{"formula": "MgPdZn6", "sg": "C2/m, monoclinic", "xc": "r2SCAN", "L*": 88, "CIELAB a*": -1, "b* value": -1, "C*": 1}
{"formula": "Ca4AuBi2", "sg": "R-3m", "xc": "r²SCAN+rVV10", "ħω_p [eV]": 2.56, "√⟨v_F²⟩ [×10⁵ m/s]": 4.02, "electrical resistivity times electron MFP [×10⁻¹⁶ Ω m²]": 30.9, "minimum plasma energy ħω_p [eV]": 2.51, "maximum plasma energy ħω_p [eV]": 2.65, "ρλ along the most favorable axis [×10⁻¹⁶ Ω m²]": 29.5}
{"formula": "Ba7SrPt3", "sg": "Cm", "xc": "r²SCAN+rVV10", "Ba 5p PDOS per atom integrated over occupied states": 6.0, "EF-referenced center of mass of the occupied Ba 5p partial DOS [eV]": -14.34, "Pt 5d PDOS per atom integrated over occupied states": 9.5, "EF-referenced center of mass of the occupied Pt 5d partial DOS [eV]": -3.10}
{"formula": "Co3MnSe4", "sg": "P-43m, cubic", "xc": "r2SCAN", "formation enthalpy [eV per atom]": -0.40}
{"formula": "O6OsPbTl2", "sg": "R-3, rhombohedral", "xc": "r²SCAN shifted to the HSE06 gap+SOC", "n(E ⊥ c) at 589 nm": 2.56, "RI at 589 nm (along c)": 2.70}
{"formula": "Ti3Ir2CuGaAl2", "sg": "Amm2", "xc": "r2SCAN", "Ga 4s PDOS per atom integrated over occupied states": 1.2, "EF-referenced center of mass of the occupied Ga 4s partial DOS [eV]": -7.38, "Ga 4p PDOS per atom integrated over occupied states": 2.6, "EF-referenced center of mass of the occupied Ga 4p partial DOS [eV]": -3.68, "Al 3p PDOS per atom integrated over occupied states": 2.5, "EF-referenced center of mass of the occupied Al 3p partial DOS [eV]": -3.69}
{"formula": "Y2Ir5GaB2", "sg": "P4/mbm", "xc": "r2SCAN", "calculated energy band gap [eV]": 0.00}
{"formula": "AgBa2Sn2Zn", "sg": "P-6m2, hexagonal", "xc": "r2SCAN", "Ba 5p PDOS per atom integrated over occupied states": 6.0, "EF-referenced center of mass of the occupied Ba 5p partial DOS [eV]": -13.59, "Ag 4d PDOS per atom integrated over occupied states": 9.8, "EF-referenced center of mass of the occupied Ag 4d partial DOS [eV]": -4.67, "Zn 3d PDOS per atom integrated over occupied states": 10, "EF-referenced center of mass of the occupied Zn 3d partial DOS [eV]": -7.18}
{"formula": "selenium disulfide (SeS2)", "sg": "C2, monoclinic", "xc": "r2SCAN", "electronic band gap at the r2SCAN level without SOC [eV]": 1.49}
{"formula": "CuMgO4Pd", "sg": "Imma, orthorhombic", "xc": "r²SCAN shifted to the HSE06 gap", "calculated absorption threshold measured from the band-gap energy [eV]": 0.57, "direct optical absorption onset E_onset at 10 μm⁻¹ [eV]": 3.30, "linear absorption coefficient (direct transitions, 589 nm) [per μm]": 0.00, "theoretical maximum power conversion efficiency of a 0.5 μm thick solar cell from direct absorption [%]": 7.1}
{"formula": "GeKRbSe3", "sg": "P-1, triclinic", "xc": "r²SCAN+rVV10", "dNN(Ge–Se) [Å]": 2.30, "dNN(K–Se) [Å]": 3.26, "dNN(Rb–Se) [Å]": 3.43}
{"formula": "CrGa3Mg2", "sg": "Cmcm, orthorhombic", "xc": "r2SCAN", "g(EF) [per eV per atom]": 0.26}
{"formula": "Ga3MgRh4Y2", "sg": "P-4m2, tetragonal", "xc": "r2SCAN", "elastic constant C11 [GPa]": 155, "elastic constant C12 [GPa]": 91.8, "elastic constant C13 [GPa]": 117, "elastic constant C33 [GPa]": 156, "elastic constant C44 [GPa]": 17.1, "elastic constant C66 [GPa]": 43.9}
{"formula": "K3YPu2O9", "sg": "P-3m1", "xc": "r2SCAN", "total spin magnetization with SOC [μB per formula unit]": 1.87}
{"formula": "Cu2LuNaP2", "sg": "P-3m1, trigonal", "xc": "r2SCAN", "absorptive part of the interband relative permittivity at 0.5 eV": 0.22, "absorptive part of the interband relative permittivity at 0.75 eV": 0.31, "absorptive part of the interband relative permittivity at 1 eV": 0.97, "absorptive part of the interband relative permittivity at 1.25 eV": 0.41, "absorptive part of the interband relative permittivity at 1.5 eV": 3.9, "absorptive part of the interband relative permittivity at 2 eV": 14}
{"formula": "BaPt5Si2", "sg": "Immm, orthorhombic", "xc": "r2SCAN", "K0 [GPa]": 135}